| formula | symmetry | theory | remark | resistivity from phonons at 300 K (in the basal plane) [μΩ cm] | resistivity from phonons at 300 K (along c) [μΩ cm] | electron-phonon coupling constant λ | electrons' mean free path at 300 K [nm] |
|---|---|---|---|---|---|---|---|
| tetragonal ZrNi2Si2 | I4/mmm, no. 139 | DFT-PBEsol | - | 15.49 | 8.677 | 0.280 | 8.557 |
| rhombohedral ScZrPSe | R3m, no. 160 | DFT (r2SCAN) | doubtful | 37.84 | 114.4 | 0.184 | 9.738 |
| tetragonal YNiAl5 | P4/mmm, no. 123 | DFT (r2SCAN) | - | 8.832 | 23.68 | 0.261 | 14.78 |
| InGaTe2 | R-3m | DFT-PBEsol | - | 18.27 | 19.03 | 0.625 | 6.632 |